{"formula": "gas-phase dissociation IrCp(CO)(NH3) → IrCp(NH3) + CO", "xc": "PBE0-D3(BJ)//ωB97X-D3(BJ)", "remark": "not checked against measurements", "D_0 [eV]": 3.05}
{"formula": "gas-phase dissociation SiMeBr3 → SiMeBr2 + Br", "xc": "r2SCAN-D4//ωB97X-D3(BJ)", "remark": "not checked against measurements", "D_0 [eV]": 3.86}
{"formula": "gas-phase dissociation SnMe3(acac) → SnMe2(acac) + CH3", "case": "acac: acetylacetonato", "xc": "PBE0-D3(BJ)//ωB97X-D3(BJ)", "remark": "not checked against measurements", "D_0 [eV]": 2.71}
{"formula": "splitting of a free SeHBr molecule into neutral SeH and Br fragments", "xc": "B2GP-PLYP-D3(BJ)//ωB97X-D3(BJ)", "remark": "not checked against measurements", "D_0 [eV]": 2.02}
{"formula": "gas-phase dissociation SiHMe2Cl → SiMe2Cl + H", "xc": "PBE0-D3(BJ)//ωB97X-D3(BJ)", "remark": "not checked against measurements", "D_0 [eV]": 3.76}
{"formula": "the gas-phase dissociation MoF → Mo + F", "xc": "CCSD(T)//ωB97X-D3(BJ)", "remark": "not checked against measurements", "D_0 [eV]": 4.77}
{"formula": "gas-phase dissociation Hf(SiH3)(OMe)3 → Hf(SiH3)(OMe)2 + OCH3", "xc": "ωB97M-V//ωB97X-D3(BJ)", "remark": "not checked against measurements", "D_0 [eV]": 5.42}
{"formula": "gas-phase dissociation HfCpCl2 → HfCl2 + Cp", "xc": "CCSD(T)//ωB97X-D3(BJ)", "remark": "not checked against measurements; spin-contaminated", "D_0 [eV]": 4.63}
{"formula": "the gas-phase dissociation SbCl3(NH3) → SbCl3 + NH3", "xc": "PBE0-D3(BJ)//ωB97X-D3(BJ)", "remark": "not checked against measurements", "D_0 [eV]": 0.44}
{"formula": "the gas-phase dissociation In(SiMe3)Cl2 → InCl2 + SiMe3", "xc": "B2GP-PLYP-D3(BJ)//ωB97X-D3(BJ)", "remark": "not checked against measurements", "D_0 [eV]": 2.89}
{"formula": "gas-phase dissociation Mg(OEt) → Mg + OEt", "xc": "r2SCAN-D4//ωB97X-D3(BJ)", "remark": "not checked against measurements; a structure keeps a stray imaginary mode", "D_0 [eV]": 2.55}
{"formula": "gas-phase dissociation Nb(OMe) → Nb + OCH3", "xc": "B2GP-PLYP-D3(BJ)//ωB97X-D3(BJ)", "remark": "not checked against measurements", "D_0 [eV]": 4.32}
{"formula": "gas-phase dissociation Si(NEt2)(OMe)2 → Si(OMe)2 + NEt2", "xc": "r2SCAN-D4//ωB97X-D3(BJ)", "remark": "not checked against measurements", "D_0 [eV]": 1.95}
{"formula": "splitting of a free BCl2Br molecule into neutral BCl2 and Br fragments", "xc": "ωB97M-V//ωB97X-D3(BJ)", "remark": "not checked against measurements", "D_0 [eV]": 4.28}
{"formula": "the gas-phase dissociation MoCp2F → MoCp2 + F", "xc": "PBE0-D3(BJ)//ωB97X-D3(BJ)", "remark": "not checked against measurements", "D_0 [eV]": 4.35}
{"formula": "the gas-phase dissociation SbHMe → SbH + CH3", "xc": "B2GP-PLYP-D3(BJ)//ωB97X-D3(BJ)", "remark": "not checked against measurements", "D_0 [eV]": 2.15}